Computed values

Calculations on a (001) film of Ir2Rh (thickness of about 11 Å, with substitution of the outermost Rh by Ag) with r²SCAN yield a density of states within about 0.2 eV of the Fermi level of 1.230 states/eV per atom. With B3PW91, we obtain for HfZr3O8 (P422, tetragonal) a calculated band gap of 5.8 eV. With r²SCAN, we obtain for a neutral S interstitial in CdZn2S3 (R3m) (24-atom cell, from the pure elements) a defect formation energy of 1.9 eV. Calculations on nickel at the palladium position (Ni_{Pd}) (site 2 of 3) in Zr3Pd4 (R-3, rhombohedral) (1 of 16 replaced) with r²SCAN yield a density of states within about 0.4 eV of the Fermi level of 0.720 states/eV per atom. Calculations on a neutral Ga vacancy (site 3 of 6) in InGa6P5As2 (R3m) (42-atom cell) with LDA (remark: doubtful) yield a net spin moment of the cell of 0.001 μB and a largest spin moment on one atom of 0.000 μB. Calculations on a (110) film of LaO (about 10 Å thick, with Nd for the outermost La) with r²SCAN yield a density of states within about 0.2 eV of the Fermi level of 0.698 states/eV per atom, a spin polarisation near the Fermi level of 67.93 % and a largest spin moment on one atom of 3.208 μB. Calculations on Zr2PtNi2 (P4/mbm, tetragonal) with MACE-MPA-0 (machine-learned potential) yield an elastic constant C44 of 57.76 GPa, a Poisson's ratio (Hill average) of 0.341, a longitudinal speed of sound in a polycrystal of 4.706 km/s, a transverse speed of sound in a polycrystal of 2.310 km/s and an elastic Debye temperature of 305.4 K. Calculations on a neutral antimony-site vacancy (V_{Sb}) in RbK2SbBr6 (R3, rhombohedral) (40-atom supercell) with r²SCAN yield a net spin moment of the cell of 3 μB and a largest spin moment on one atom of 0.436 μB.